DFT results

formula & symmetry & system & functional & remark & γ$_{surf}$ [J m⁻²] \\
\hline
Cs2TlMoF6 & Fm-3m & (111) surface & r2SCAN+U & - & 0.22 \\
(C$_4$H$_4$N$_2$)(C$_2$I$_2$) & P-1, triclinic & (101) facet & r2SCAN+rVV10 & - & 0.12 \\
calcium zirconium oxide Ca$_6$ZrO$_8$ & Fm-3m, cubic & (210) facet & r2SCAN & - & 1.31 \\
intermetallic LuPdGa$_2$(021) & Cmcm, orthorhombic & - & r2SCAN+rVV10 & - & 1.73 \\
manganese cobalt arsenide MnCoAs & Pnma, orthorhombic & (112) facet & r2SCAN & - & 1.19 \\
Y$_2$SrSi$_3$O$_{10}$(010) & P-1, triclinic & - & r2SCAN+rVV10 & - & 0.93 \\
fcc Y & Fm-3m & (100) surface & r2SCAN & - & 1.00 \\
hafnium palladium carbide Hf$_4$PdC$_3$ & P6$_3$/mmc, hexagonal & (0001) facet & r2SCAN & - & 1.72 \\
Zn2Ti3O8 & P63mc & (0001) surface & r2SCAN & may be polar & 0.89 \\
indium gallium antimonide In$_3$GaSb$_4$ & P-43m, cubic & (310) facet & r2SCAN+rVV10 & - & 0.72 \\
hafnium tin oxide Hf$_3$SnO$_8$ & P1, triclinic & (-111) facet & r2SCAN & - & 1.38 \\
Au$_2$BaGeSe$_4$(010) & I222, orthorhombic & - & r2SCAN+rVV10 & - & 0.41 \\